When a neutral carbon vacancy defect (Vac$_\text{C}$) (site 1 of 2) in CSi$_2$ (space group P3m1) (supercell size: 24 atoms) is calculated with PBE (remark: doubtful: the cells may differ in a second way, such as a distortion that only some of them made, so their differences needn't come from the stated change), the density of states within about 0.4 eV of the Fermi level is 0.125 states/eV per atom.